Calculated properties

C4H6N8O4 (space group Fdd2) / r²SCAN+rVV10 shifted to the HSE06 gap / refractive index n (λ → ∞): 1.79 / optical permittivity ε_opt: 3.20 / index of refraction at 589 nm: 1.84 / long-wavelength Δn: 0.238 / birefringence (λ = 589 nm): 0.270 / νd: 23
Lu(HSeO3)(SeO3)·2H2O (space group P2_12_12_1) / r²SCAN+rVV10 shifted to the HSE06 gap / refractive index n (λ → ∞): 1.76 / optical permittivity ε_opt: 3.09 / index of refraction at 589 nm: 1.78 / long-wavelength Δn: 0.039 / birefringence (λ = 589 nm): 0.042 / νd: 46
Al(OH)2At·2H2O (space group C2/c) / r²SCAN+rVV10 shifted to the HSE06 gap / refractive index n (λ → ∞): 1.72 / optical permittivity ε_opt: 2.97 / index of refraction at 589 nm: 1.76 / long-wavelength Δn: 0.061 / birefringence (λ = 589 nm): 0.064 / νd: 29
CuMgAs2O7 (space group P2_1/c) / r²SCAN shifted to the HSE06 gap / refractive index n (λ → ∞): 1.74 / optical permittivity ε_opt: 3.04 / index of refraction at 589 nm: 1.77 / long-wavelength Δn: 0.103 / birefringence (λ = 589 nm): 0.113 / νd: 42
CsPbTbCl6 (space group P312) / r²SCAN+rVV10 shifted to the HSE06 gap / refractive index n (λ → ∞): 1.72 / optical permittivity ε_opt: 2.96 / index of refraction at 589 nm: 1.76 / long-wavelength Δn: 0.034 / birefringence (λ = 589 nm): 0.040 / νd: 29
ordered GaAs0.75P0.25 (space group P-43m) / r²SCAN shifted to the HSE06 gap / refractive index n (λ → ∞): 3.18 / optical permittivity ε_opt: 10.1 / index of refraction at 589 nm: 3.64 / lowest photon energy with direct absorption coefficient α_dir ≥ 1 μm⁻¹: 1.72 eV / calculated absorption onset energy minus bandgap: 0.05 eV / lowest photon energy with direct absorption coefficient α_dir ≥ 10 μm⁻¹: 2.84 eV; vs experiment: GaAs0.75P0.25 (alloy, F-43m): refractive index 3.35 (polycrystal, at 1030 nm, 300 K, Se- or Te-doped, n~1e18 cm-3); GaAs0.75P0.25 (alloy): electronic permittivity 10.087 (single crystal, 87 K, infrared optical measurement)
CeCdAsO (space group P4/nmm) / r²SCAN shifted to the HSE06 gap / refractive index n (λ → ∞): 2.93 / optical permittivity ε_opt: 8.56 / index of refraction at 589 nm: 3.39 / long-wavelength Δn: 0.037 / birefringence (λ = 589 nm): 0.330 / lowest photon energy with direct absorption coefficient α_dir ≥ 1 μm⁻¹: 1.93 eV
C14H17NO5 (space group P2_1) / r²SCAN+rVV10 shifted to the HSE06 gap / refractive index n (λ → ∞): 1.67 / optical permittivity ε_opt: 2.79 / index of refraction at 589 nm: 1.70 / long-wavelength Δn: 0.120 / birefringence (λ = 589 nm): 0.132 / νd: 34